Simulation summary

reaction Ni(CH2CHCH2)2* → Ni(CH2CHCH2)(CH2CCH2)* + H* on Ni-terminated δ-Ni2Si(100) (axes b < a < c) precovered with 2.9 N(CH3)2 per nm², 1.05 nm² surface supercell
functional: harmonic transition-state theory on optB88-vdW//rev-vdW-DF2
remark: the same calculation in rev-vdW-DF2 missed its lab check on clean surfaces' barriers; the layer rearranges into a higher form than its reference, and a lower one may exist; an adsorbed state may be short-lived; may be too fast, as any rise to the separated fragments isn't counted
log10(k_1/s⁻¹), forward step, T = 200 °C: 4.0
log10(k_1/s⁻¹), forward step, T = 300 °C: 5.6
log10(k_1/s⁻¹), forward step, T = 400 °C: 6.8

the reaction Rh(CH2CHCH2)(CO)2* → Rh(CH2CHCH2)(CO)* + CO* on Rh(211) precovered with 7.5 O per nm², 1.07 nm² cell
functional: harmonic transition-state theory on optB88-vdW//rev-vdW-DF2
remark: the same calculation in rev-vdW-DF2 missed its lab check on clean surfaces' barriers; the layer rearranges into a higher form than its reference, and a lower one may exist; may be too fast, as any rise to the separated fragments isn't counted
log10(k_1/s⁻¹), forward step, T = 200 °C: 10.5
log10(k_1/s⁻¹), forward step, T = 300 °C: 11.0
log10(k_1/s⁻¹), forward step, T = 400 °C: 11.4
log10(s_r) at 300 °C, with s_r the reactive sticking coefficient without blocking by the layer: 0.0

surface reaction SiBr3N(CH3)2_ads → SiBr2N(CH3)2_ads + Br_ads on tetragonal MoSi2(110) terminated by both Mo and Si atoms
functional: harmonic transition-state theory on optB88-vdW//rev-vdW-DF2
remark: the same calculation in rev-vdW-DF2 missed its lab check on barriers; an adsorbate has partly split; further bonds break past the saddle
log10(k_1/s⁻¹), forward step, T = 200 °C: 9.2
log10(k_1/s⁻¹), forward step, T = 300 °C: 9.5
log10(k_1/s⁻¹), forward step, T = 400 °C: 9.7

the reaction Zn(C2H5)2* → Zn(C2H5)* + C2H5* on Ir(111) precovered with 2.5 Me-amd per nm², 1.61 nm² cell, Me-amd: N,N'-dimethylacetamidinate
functional: harmonic transition-state theory on rev-vdW-DF2
remark: this method missed its lab check on clean surfaces' barriers; an adsorbed state may be short-lived; the saddle is mainly another motion than the bond's breaking; may be too fast, as any rise to the separated fragments isn't counted
log10(k_1/s⁻¹), forward step, T = 200 °C: 11.9
log10(k_1/s⁻¹), forward step, T = 300 °C: 12.0
log10(k_1/s⁻¹), forward step, T = 400 °C: 12.1

the reaction Co(iPr-amd)2* → Co(CH3CH(CH3)NC(CH3)NC(CH3)CH3)(iPr-amd)* + H* on Co/Si-terminated CoSi(100) precovered with 0.6 iPr-amd per nm², 1.56 nm² cell, iPr-amd: N,N'-diisopropylacetamidinate
functional: harmonic transition-state theory on RPBE//rev-vdW-DF2
remark: an adsorbed state may be short-lived; DFT didn't follow the whole path; may be too fast, as any rise to the separated fragments isn't counted; may be bound too weakly, as this method favours another spin; the reactant is unbound in this method, so this means little
log10(k_1/s⁻¹), forward step, T = 200 °C: -4.3
log10(k_1/s⁻¹), forward step, T = 300 °C: -1.4
log10(k_1/s⁻¹), forward step, T = 400 °C: 0.7

conversion of adsorbed Al(CH3)2 and adsorbed RhCl3 into adsorbed Al(CH3)2Cl and adsorbed RhCl2 on Al/Rh-terminated RhAl(110)
functional: harmonic transition-state theory on RPBE//rev-vdW-DF2
remark: close to its periodic image, so may depend on the cell's size; no saddle, as the path falls straight to the products
log10 of the forward rate coefficient in s⁻¹ per surface site at 200 °C, for unit coverages of the reactants: 9.3
log10 of the forward rate coefficient in s⁻¹ per surface site at 300 °C, for unit coverages of the reactants: 9.7
log10 of the forward rate coefficient in s⁻¹ per surface site at 400 °C, for unit coverages of the reactants: 10.1
log10(k_rev/s⁻¹) at 300 °C, per site at unit coverages: 1.2

the reaction cyclo[CH(SiH2)CHCHCHCH]* → (Cp)* + SiH2* on Si/Ti-terminated Ti5Si3(0001)
functional: harmonic transition-state theory on rev-vdW-DF2
remark: this method missed its lab check on barriers; the program warned about an electronic state
log10(k_1/s⁻¹), forward step, T = 200 °C: 9.6
log10(k_1/s⁻¹), forward step, T = 300 °C: 10.1
log10(k_1/s⁻¹), forward step, T = 400 °C: 10.5
log10(k_rev/s⁻¹) at 300 °C, per site at unit coverages: 1.1

reaction Mo((CH3)3CN)2(N(CH3)2)2* → Mo((CH3)3CN)2(N(CH3)2)* + N(CH3)2* on Si-terminated Mo3Si(110)
functional: harmonic transition-state theory on r²SCAN+rVV10//rev-vdW-DF2
remark: the same calculation in rev-vdW-DF2 missed its lab check on barriers; the barrier may be far too high, as the path may not begin at the reactant's lowest pose
log10(k_1/s⁻¹), forward step, T = 200 °C: 2.2
log10(k_1/s⁻¹), forward step, T = 300 °C: 4.1
log10(k_1/s⁻¹), forward step, T = 400 °C: 5.5

reaction SiH2I2* → SiHI2* + H* on Si-terminated CoSi2(111) precovered with 2.7 Me-amd per nm², 1.49 nm² cell, Me-amd: N,N'-dimethylacetamidinate
functional: harmonic transition-state theory on RPBE//rev-vdW-DF2
remark: the layer has a lower arrangement that the search missed; the barrier may be too low, as DFT didn't follow the whole path; the reactant is unbound in this method, so this means little
log10(k_1/s⁻¹), forward step, T = 200 °C: 1.0
log10(k_1/s⁻¹), forward step, T = 300 °C: 3.0
log10(k_1/s⁻¹), forward step, T = 400 °C: 4.4

SiH2Br2* dissociation to SiHBr2* + H* over Si-terminated HfSi(210) (lattice constants b < c < a)
functional: harmonic transition-state theory on r²SCAN+rVV10//rev-vdW-DF2
remark: the same calculation in rev-vdW-DF2 missed its lab check on barriers; it probably has a faster way to split
log10(k_1/s⁻¹), forward step, T = 200 °C: 9.0
log10(k_1/s⁻¹), forward step, T = 300 °C: 9.7
log10(k_1/s⁻¹), forward step, T = 400 °C: 10.2
log10(k_rev/s⁻¹) at 300 °C, per site at unit coverages: 8.2
base-10 logarithm of the reactive sticking coefficient at 300 °C: 0.0

reaction Ni(CH2CHCH2)(Cp)* → Ni(CH2CHCH2)* + (Cp)* on Si-terminated NiSi2(111) precovered with 5.2 I per nm², 1.15 nm² surface supercell
functional: harmonic transition-state theory on rev-vdW-DF2
remark: this method missed its lab check on clean surfaces' barriers; DFT didn't follow the whole path; may be too fast, as any rise to the separated fragments isn't counted
log10(k_1/s⁻¹), forward step, T = 200 °C: 2.6
log10(k_1/s⁻¹), forward step, T = 300 °C: 4.4
log10(k_1/s⁻¹), forward step, T = 400 °C: 5.7

the reaction iPr-dad* + O* → CH3CH(CH3)NCHCHNC(CH3)CH3* + OH* on Ni(111), iPr-dad: 1,4-diisopropyl-1,4-diazabutadiene
functional: harmonic transition-state theory on optB88-vdW//rev-vdW-DF2
remark: the same calculation in rev-vdW-DF2 missed its lab check on barriers
log10 of the forward rate coefficient in s⁻¹ per surface site at 200 °C, for unit coverages of the reactants: 3.6
log10 of the forward rate coefficient in s⁻¹ per surface site at 300 °C, for unit coverages of the reactants: 5.3
log10 of the forward rate coefficient in s⁻¹ per surface site at 400 °C, for unit coverages of the reactants: 6.5
log10(k_rev/s⁻¹) at 300 °C, per site at unit coverages: 4.4

MoO2I2(ads) → MoOI2(ads) + O(ads) on Mo(110) at a H precoverage of 10.7 nm⁻², 1.12 nm² surface supercell
functional: harmonic transition-state theory on rev-vdW-DF2
remark: this method missed its lab check on clean surfaces' barriers; it may split as it lands; may be too fast, as any rise to the separated fragments isn't counted
log10(k_1/s⁻¹), forward step, T = 200 °C: 10.2
log10(k_1/s⁻¹), forward step, T = 300 °C: 10.7
log10(k_1/s⁻¹), forward step, T = 400 °C: 11.0

reaction Ni(EtCp)2* → Ni(EtCp)* + (EtCp)* on Al/Ni-terminated NiAl(110) precovered with 2.4 (EtCp) per nm², 1.64 nm² surface supercell
functional: harmonic transition-state theory on optB88-vdW//rev-vdW-DF2
remark: the same calculation in rev-vdW-DF2 missed its lab check on clean surfaces' barriers; the layer rearranges into a higher form than its reference, and a lower one may exist; the search may have missed a lower arrangement of the layer; DFT didn't follow the whole path; the saddle is mainly another motion than the bond's breaking; may be too fast, as any rise to the separated fragments isn't counted
log10(k_1/s⁻¹), forward step, T = 200 °C: -13.3
log10(k_1/s⁻¹), forward step, T = 300 °C: -8.9
log10(k_1/s⁻¹), forward step, T = 400 °C: -5.9
log10(s_r) at 300 °C, with s_r the reactive sticking coefficient without blocking by the layer: -17.9

the reaction Ru(CO)5* + O* → Ru(CO)4* + CO2* on Ru(0001) precovered with 10.1 O per nm², 1.59 nm² cell
functional: harmonic transition-state theory on r²SCAN+rVV10//rev-vdW-DF2
remark: the same calculation in rev-vdW-DF2 missed its lab check on clean surfaces' barriers; an adsorbed state may be short-lived; the path may rise further; only an estimate, as no saddle converged; may be too fast, as any rise to the separated fragments isn't counted
log10 of the forward rate coefficient in s⁻¹ per surface site at 200 °C, for unit coverages of the reactants: -7.8
log10 of the forward rate coefficient in s⁻¹ per surface site at 300 °C, for unit coverages of the reactants: -4.1
log10 of the forward rate coefficient in s⁻¹ per surface site at 400 °C, for unit coverages of the reactants: -1.5

reaction AlH(N(CH3)3)* → Al(N(CH3)3)* + H* on Al/Cu-terminated η2-CuAl(001) (axes b < c < a)
functional: harmonic transition-state theory on r²SCAN+rVV10//rev-vdW-DF2
remark: the same calculation in rev-vdW-DF2 missed its lab check on barriers
log10(k_1/s⁻¹), forward step, T = 200 °C: 5.4
log10(k_1/s⁻¹), forward step, T = 300 °C: 6.8
log10(k_1/s⁻¹), forward step, T = 400 °C: 7.8
log10(k_rev/s⁻¹) at 300 °C, per site at unit coverages: 9.3

the reaction Si2H6* → 2 SiH3* on Si-terminated C54-TiSi2(111) precovered with 15.4 F per nm², 1.36 nm² cell
functional: harmonic transition-state theory on RPBE//rev-vdW-DF2
remark: the surface itself rearranges; the layer rearranges into a lower form than its reference; it may split as it lands; the layer has a lower arrangement that the search missed; counts from the reactant's rearranged layer; the top may be too high, as its layer is in a higher form than the reactant's; may include a further rebuilding of the surface; only an estimate, as no saddle converged; the reactant is unbound in this method, so this means little
log10(k_1/s⁻¹), forward step, T = 200 °C: -21.7
log10(k_1/s⁻¹), forward step, T = 300 °C: -15.6
log10(k_1/s⁻¹), forward step, T = 400 °C: -11.3

reaction Mo((CH3)3CNH)((CH3)3CN)N* → Mo((CH3)3CN)2N* + H* on Mo/N-terminated β-Mo2N(001)
functional: harmonic transition-state theory on optB88-vdW//rev-vdW-DF2
remark: the same calculation in rev-vdW-DF2 missed its lab check on barriers; the program warned about an electronic state; the barrier may be far too high, as the path may not begin at the reactant's lowest pose
log10(k_1/s⁻¹), forward step, T = 200 °C: 1.4
log10(k_1/s⁻¹), forward step, T = 300 °C: 3.6
log10(k_1/s⁻¹), forward step, T = 400 °C: 5.1
log10(k_rev/s⁻¹) at 300 °C, per site at unit coverages: 3.2

SiH3N(CH3)2* → SiH2N(CH3)2* + H* on CsCl-type RuSi(110), Ru/Si termination, 4.1 N(CH3)2 per nm² precoverage, 0.97 nm² surface supercell
functional: harmonic transition-state theory on r²SCAN+rVV10//rev-vdW-DF2
remark: the same calculation in rev-vdW-DF2 missed its lab check on clean surfaces' barriers; the surface itself rearranges; the layer rearranges into a higher form than its reference, and a lower one may exist; a pose with a barely broken bond is lower; an adsorbed state may be short-lived; an earlier saddle may be higher; may be too fast, as any rise to the separated fragments isn't counted
log10(k_1/s⁻¹), forward step, T = 200 °C: 10.7
log10(k_1/s⁻¹), forward step, T = 300 °C: 11.1
log10(k_1/s⁻¹), forward step, T = 400 °C: 11.3

the reaction SiCl* + H* → HCl* + Si* on Si-terminated tetragonal WSi2(112) precovered with 14.5 O per nm², 1.24 nm² cell
functional: harmonic transition-state theory on RPBE//rev-vdW-DF2
remark: the surface itself rearranges; the layer rearranges into a higher form than its reference, and a lower one may exist; the layer rearranges into a lower form than its reference; the layer has a lower arrangement that the search missed; the barrier may be too high, as the path starts above the reactants' lowest state; may include a further rebuilding of the surface; may be too fast, as any rise to the separated fragments isn't counted
log10 of the forward rate coefficient in s⁻¹ per surface site at 200 °C, for unit coverages of the reactants: -13.7
log10 of the forward rate coefficient in s⁻¹ per surface site at 300 °C, for unit coverages of the reactants: -9.0
log10 of the forward rate coefficient in s⁻¹ per surface site at 400 °C, for unit coverages of the reactants: -5.7

the reaction Ta(NH3)Cp(CO)3* → TaCp(CO)3* + NH3* on N-terminated ε-TaN(10-11)
functional: harmonic transition-state theory on RPBE//rev-vdW-DF2
log10(k_1/s⁻¹), forward step, T = 200 °C: 13.0
log10(k_1/s⁻¹), forward step, T = 300 °C: 13.1
log10(k_1/s⁻¹), forward step, T = 400 °C: 13.1
log10(k_rev/s⁻¹) at 300 °C, per site at unit coverages: -6.7

reaction PtF6* + H* → PtF5* + HF* on Si-terminated PtSi(011) (axes b < a < c) precovered with 2.5 H per nm², 1.58 nm² surface supercell
functional: harmonic transition-state theory on RPBE//rev-vdW-DF2
remark: it may split as it lands; a lower path, on which other bonds change too, may exist; the path may rise further; only an estimate, as no saddle converged; may be too fast, as any rise to the separated fragments isn't counted; further bonds break past the saddle
log10 of the forward rate coefficient in s⁻¹ per surface site at 200 °C, for unit coverages of the reactants: 1.8
log10 of the forward rate coefficient in s⁻¹ per surface site at 300 °C, for unit coverages of the reactants: 3.8
log10 of the forward rate coefficient in s⁻¹ per surface site at 400 °C, for unit coverages of the reactants: 5.2

Al(CH3)2(Cp)* → Al(CH3)(Cp)* + CH3* on the Al/Ru-terminated RuAl(110) surface
functional: harmonic transition-state theory on RPBE//rev-vdW-DF2
remark: an adsorbate's ring lies on the surface, and has nearly left its metal; no saddle was found on the path
log10(k_1/s⁻¹), forward step, T = 200 °C: 13.0
log10(k_1/s⁻¹), forward step, T = 300 °C: 13.1
log10(k_1/s⁻¹), forward step, T = 400 °C: 13.1
log10(k_rev/s⁻¹) at 300 °C, per site at unit coverages: 11.2

dissociation of adsorbed SiH3Cl into adsorbed SiH2Cl and H on the I-covered, Si-terminated TaSi2(10-12) surface (6.5 I nm⁻²), 1.53 nm² surface supercell
functional: harmonic transition-state theory on r²SCAN+rVV10//rev-vdW-DF2
remark: the same calculation in rev-vdW-DF2 missed its lab check on clean surfaces' barriers; the surface itself rearranges; an adsorbed state may be short-lived; the barrier may be far too high, as the path may not begin at the reactant's lowest pose; the layer rearranges into a higher form than its reference, and a lower one may exist; the search may have missed a lower arrangement of the layer; getting through the layer probably has a higher barrier
log10(k_1/s⁻¹), forward step, T = 200 °C: 0.5
log10(k_1/s⁻¹), forward step, T = 300 °C: 2.3
log10(k_1/s⁻¹), forward step, T = 400 °C: 3.6
log10(k_rev/s⁻¹) at 300 °C, per site at unit coverages: 13.1